elementary step N2O* → NO* + N* over Ru(0001) in the presence of 1.3 adsorbed PhEt molecules per nm², 1.59 nm² cell, PhEt: ethylbenzene | optB88-vdW//rev-vdW-DF2 (remark: the same calculation in rev-vdW-DF2 missed its lab check on clean surfaces' barriers; the clean surface's value is doubtful; the clean surface's cell may differ in width) | energy of the transition state less that on the clean surface, both relative to the gas -0.18 eV
surface reaction HI(ads) + Cl(ads) → HCl(ads) + I(ads) on Mo(110) bearing 8.9 preadsorbed Cl per nm², lateral cell area: 1.12 nm² | RPBE//rev-vdW-DF2 (remark: it binds differently on the clean surface) | energy of the transition state less that on the clean surface, both relative to the gas 3.07 eV
the reaction HCOOH* → COOH* + H* on Rh(111) precovered with 6.0 Cl per nm², 1.01 nm² cell | optB88-vdW//rev-vdW-DF2 (remark: the same calculation in rev-vdW-DF2 missed its lab check on clean surfaces' barriers; the clean surface's value is doubtful) | energy of the transition state less that on the clean surface, both relative to the gas 0.10 eV